DFT results

formula & space group & system & method & remark & result \\
\hline
Al & Fm-3m & Co-O pair (Co on Al's site and interstitial O), 108-site supercell, 4.41 Å apart, sharing 1 host neighbour, O beside 4 Al & DFT-r2SCAN & - & shortest O-Al distance 1.87 Å \\
Mo$_3$Al intermetallic & #223 & O interstitial, lowest-energy site, O coordinated by 1 Al and 3 Mo & DFT-r2SCAN & - & shortest O-Al distance 1.72 Å; shortest O-Mo distance 1.97 Å; distance of O from the nearest ideal Al site 1.42 Å \\
ScAl & Pm-3m & O trapped at a vacancy of Sc, O next to 2 Al and 3 Sc & DFT-r2SCAN & - & shortest O-Al distance 1.85 Å; shortest O-Sc distance 2.20 Å; distance of O from the nearest ideal Al site (an occupied one) 1.69 Å; distance of O from the nearest vacated Sc site 2.5 Å \\
NiAl intermetallic & #221 & O interstitial, additional low-energy O_i geometry, neighbours Al ×2 and Ni ×4, nearest pristine-lattice Al site at 1.43 Å & DFT-r2SCAN & - & shortest O-Al distance 1.73 Å; shortest O-Ni distance 2.18 Å \\
Ni$_3$Al intermetallic & #221 & O diffusing interstitially, highest saddle point along the three-dimensional migration path, O adjacent to 1 Al and 3 Ni & DFT-r2SCAN & run without spin, though r2SCAN would give the crystal moments & shortest O-Al distance 1.76 Å; shortest O-Ni distance 1.78 Å; distance of O from the nearest ideal Al site 1.41 Å; length of O's hop 1.51 Å \\
CuAl$_2$ intermetallic & #140 & O diffusing interstitially, O at the maximum of the energy profile for [001] diffusion, neighboring 3 Al & DFT-r2SCAN & - & shortest O-Al distance 1.76 Å; distance of O from the nearest ideal Al site 1.47 Å; length of O's hop 2.40 Å \\